{"compound": "trigonal MgY2Zn3", "space_group": "P-3m1", "method": "r2SCAN", "electrons per atom (filled shells, Y 4d)": 2.9, "band centre from the Fermi level (filled shells, Y 4d) [eV]": -1.85, "electrons per atom (filled shells, Zn 3d)": 9.9, "band centre from the Fermi level (filled shells, Zn 3d) [eV]": -7.34}
{"compound": "tetragonal AuGaSc2", "space_group": "P4/mmm", "method": "r2SCAN", "permittivity at 633 nm (ε1)": 2.5, "permittivity at 633 nm (ε2)": 14}
{"compound": "monoclinic O2Ti5", "space_group": "C2/c", "method": "r2SCAN", "states at the Fermi level per eV per atom of its element (Ti 3d)": 0.50, "states at the Fermi level per eV per atom of its element (O 2p)": 0.024}
{"compound": "monoclinic Cu2F9Rb3Zn", "space_group": "C2", "method": "r2SCAN+U", "energy of formation [eV per atom]": -2.53}
{"compound": "rhombohedral C3SSe4Y8", "space_group": "R-3m", "method": "r2SCAN", "shear modulus [GPa]": 69.4, "Young's modulus [GPa]": 169, "Poisson ratio": 0.22, "density [g/cm³]": 5.47, "hydrostatic bulk modulus [GPa]": 98.9, "universal anisotropy index": 0.24}
{"compound": "tetragonal AuF6In", "space_group": "P41212", "method": "r2SCAN", "hole mass (in the ab plane) [m_e]": 9.3, "hole mass (along c) [m_e]": 35}
{"compound": "orthorhombic Au3La2Si3", "space_group": "Pmmn", "method": "r2SCAN", "absorption of a small sphere in water (400 to 700 nm) [μm²/μm³]": 15, "absorption of a small sphere in water (700 to 1350 nm) [μm²/μm³]": 6.4}
{"compound": "monoclinic ClHgPo", "space_group": "C2/m", "method": "r2SCAN+rVV10", "distance to the next valence band [eV]": 0.93}
{"compound": "Cs6HI3Cl2", "space_group": "C2/m", "method": "r2SCAN+rVV10", "hole mass (at 12° from [10−1]) [m_e]": 12, "hole mass (at 12° from [101]) [m_e]": 33, "hole mass (along b) [m_e]": 49}
{"compound": "CsTlPbS2", "space_group": "C2/m", "method": "r2SCAN+rVV10 shifted to the HSE06 gap", "theoretical onset above band gap [eV]": 0.70, "onset of direct absorption at 10 per μm [eV]": 2.69, "direct absorption at 589 nm [per μm]": 0.00, "efficiency of an ideal solar cell 0.5 μm thick by direct absorption [%]": 8.9}
{"compound": "monoclinic AgGa4Mg", "space_group": "P2/m", "method": "r2SCAN", "field gradient Vzz (Mg) [×10²¹ V/m²]": 0.41, "field gradient's asymmetry (Mg)": 0.09, "quadrupole coupling size (Mg) [MHz]": 1.96, "highest NQR line (Mg) [MHz]": 0.586, "field gradient Vzz (Ag) [×10²¹ V/m²]": -2.01, "field gradient's asymmetry (Ag)": 0.15}
{"compound": "SrPd4Sn4", "space_group": "I4/m", "system": "119Sn Mössbauer spectrum", "method": "r2SCAN", "isomer shift against CaSnO3 or SnO2 (Sn) [mm/s]": 1.80, "quadrupole splitting (Sn) [mm/s]": 0.55, "field gradient Vzz (Sn) [×10²¹ V/m²]": -6.10, "field gradient's asymmetry (Sn)": 0.74}
{"compound": "tetragonal Co6GaTi", "space_group": "P4/mmm", "method": "r2SCAN", "elastic constant (C11) [GPa]": 229, "elastic constant (C12) [GPa]": 158, "elastic constant (C13) [GPa]": 169, "elastic constant (C33) [GPa]": 211, "elastic constant (C44) [GPa]": 133, "elastic constant (C66) [GPa]": 135}
{"compound": "Pd5Ag4Zn", "space_group": "P4/mmm", "method": "r2SCAN", "reflectance (450 nm) [%]": 51, "reflectance (550 nm) [%]": 56, "reflectance (633 nm) [%]": 58, "reflectance (650 nm) [%]": 59}
{"compound": "monoclinic In2RuY8", "space_group": "C2/m", "method": "r2SCAN", "electrons per atom (filled shells, Y 4d)": 2.0, "band centre from the Fermi level (filled shells, Y 4d) [eV]": -1.45, "electrons per atom (filled shells, Ru 4d)": 7.5, "band centre from the Fermi level (filled shells, Ru 4d) [eV]": -2.18, "electrons per atom (filled shells, In 5s)": 1.2, "band centre from the Fermi level (filled shells, In 5s) [eV]": -5.89}
{"compound": "tetragonal Mg3N4SiSr", "space_group": "I41/a", "method": "r2SCAN", "bulk over shear modulus": 1.59, "longitudinal sound speed [km/s]": 8.10, "transverse sound speed [km/s]": 4.74, "mean sound speed [km/s]": 5.25, "Debye temperature [K]": 674, "minimum lattice thermal conductivity [W/(m K)]": 1.8}
{"compound": "trigonal Br6KPaTl", "space_group": "P-31c", "method": "r2SCAN+rVV10 shifted to the HSE06 gap", "onset of direct absorption at 1 per μm [eV]": 4.61, "theoretical onset above band gap [eV]": 1.29, "onset of direct absorption at 10 per μm [eV]": 5.54, "direct absorption at 589 nm [per μm]": 0.00, "efficiency of an ideal solar cell 0.5 μm thick by direct absorption [%]": 0.1}
{"compound": "orthorhombic Fe2La3Si7", "space_group": "Cmmm", "method": "r2SCAN", "resistivity times mean free path along worst axis [×10⁻¹⁶ Ω m²]": 59.9}
{"compound": "monoclinic Br2Cl4Tl2V", "space_group": "C2/m", "method": "r2SCAN+U+rVV10", "bulk modulus [GPa]": 22}
{"compound": "tetragonal Hf3Pd4Sb4", "space_group": "I-42m", "method": "r2SCAN", "energy of formation [eV per atom]": -0.75}
{"compound": "tetragonal In2Ni3PdZr2", "space_group": "P-4m2", "method": "r2SCAN", "bulk modulus [GPa]": 153}
{"compound": "monoclinic CrF7Pb2", "space_group": "P21/c", "method": "r2SCAN+U", "magnetisation [T]": 0.24}
{"compound": "tetragonal AuLa5Si2", "space_group": "I4/mcm", "method": "r2SCAN", "electrons per atom (filled shells, La 5d)": 2.2, "band centre from the Fermi level (filled shells, La 5d) [eV]": -1.49, "electrons per atom (filled shells, La 4f)": 0.1, "band centre from the Fermi level (filled shells, La 4f) [eV]": -1.25, "electrons per atom (filled shells, Au 5d)": 9.5, "band centre from the Fermi level (filled shells, Au 5d) [eV]": -4.66}
{"compound": "monoclinic CaHfLi2Se4", "space_group": "P2/m", "method": "r2SCAN", "mean electron mass [electron masses]": 0.52}